Ga2 Ir1 [Cmcm] by DFT (r2SCAN) → density 12.00 g/cc, energy above the convex hull of competing phases -2 meV per atom, cohesive energy 4.77 eV per atom, DOS at EF 0.17 per eV per atom
Ag1 Au1 Br4 [P-42c] by r2SCAN+rVV10 → density 5.63 g/cc, cohesive energy 2.34 eV per atom
BaAuSi [Immm] by DFT (r2SCAN) → density 7.27 g/cc, energy above the convex hull of competing phases 33 meV per atom, cohesive energy 4.05 eV per atom, DOS at EF 0.51 per eV per atom
Sr2ZrTeO6 [R-3] by DFT (r2SCAN) → density 5.63 g/cc, energy above the convex hull of competing phases 165 meV per atom, cohesive energy 5.54 eV per atom
Na2 O3 Ti1 [Fddd] by r2SCAN+rVV10 → density 3.70 g/cc, energy above the convex hull of competing phases 11 meV per atom, cohesive energy 5.31 eV per atom; vs expt.: Na2 O3 Ti1 (phase not stated): density 3.19 g/cm³
Ac2 Rh3 Zn1 [R-3m] by DFT-PBE → density 11.15 g/cc, energy above the convex hull of competing phases 4 meV per atom, cohesive energy 4.84 eV per atom, DOS at EF 0.58 per eV per atom
ordered Sc0.5Al0.5N [R-3m] by r2SCAN+rVV10 → density 4.25 g/cc, energy above the convex hull of competing phases 170 meV per atom, cohesive energy 6.18 eV per atom
C1 Hg2 N1 S1 [P-1] by optB88-vdW → density 6.78 g/cc